First-principles data

Formula, Symmetry, Case, Method, Result
ZrNb2Te6, "C2/m, #12", (20-1)-oriented surface, r²SCAN+D4, E_surf 0.09 J/m^2
ZnSnAsP, "Cc, #9", -, r²SCAN+rVV10, magnetization M 0.00 μB per atom
wurtz-stannite Ag2CdSiS4, -, Mg at an interstitial site (Mg_i), "the study of a defect (r²SCAN, against HSE06's band edges)", E_f(defect) at EF = (EV + EC)/2 for the most favorable chemical potentials 2.77 eV; interstitial formation energy at mid-gap (elemental reference) -0.07 eV
Bi4As3Se, "Pm, #6", (10-2)-oriented surface, r²SCAN+rVV10, E_surf 0.44 J/m^2
Ca2GeO4, Fd-3m, -, HSE06, formation energy -2.49 eV atom⁻¹
Gd3Ir2In4, P-6, -, r2SCAN, largest site-resolved magnetic moment 7.10 μB; magnetization 1.23 T; Fermi-level spin polarization magnitude 4 %; energy of the lowest non-ferromagnetic order relative to the ferromagnetic state 5 meV per magnetic atom
HfRh2Au, "P4/mmm, #123", (212)-oriented surface, r2SCAN, work function 4.49 eV
Y8Sc7GaO24, "P-1, #2", -, r²SCAN0, calculated bandgap energy 7.56 eV